Formula; Space group; Case; Functional; Remark; Result
CuMg2InS4; I-42m; (102) surface; RPBE; -; adsorption energy of C by RPBE 4.42 eV
orthorhombic WB; -; (110) slab, slab: large; RPBE; -; "adsorption energy of C by RPBE 1.23 eV; adsorption energy of O by RPBE -1.54 eV; adsorption energy of C less that of O by RPBE 2.77 eV"
Mn6Co5Ge; P3m1, trigonal; (0001) slab, slab: large; RPBE; -; "adsorption energy of C by RPBE 1.57 eV; adsorption energy of O by RPBE -0.34 eV; adsorption energy of C less that of O by RPBE 1.91 eV"
LaMgPd; P-62m, hexagonal; -; RPBE; -; "adsorption energy of C by RPBE 1.96 eV; adsorption energy of C less that of O by RPBE 4.876 eV"
Mn3SnC; Pm-3m; (100) surface; RPBE; relaxed again into space group R-3m, with a volume 8% smaller than its try's; adsorption energy of C by RPBE 1.67 eV
CoCu; R-3m; (0001) surface, slab: large; RPBE; -; "adsorption energy of C by RPBE 1.95 eV; adsorption energy of O by RPBE -0.12 eV; adsorption energy of C less that of O by RPBE 2.069 eV"
NdTh2N3; Fddd, orthorhombic; (010) slab; RPBE; -; adsorption energy of C by RPBE 2.23 eV
SrRh6B4; P6/mmm, hexagonal; (10-10) slab; RPBE; -; adsorption energy of C by RPBE 1.92 eV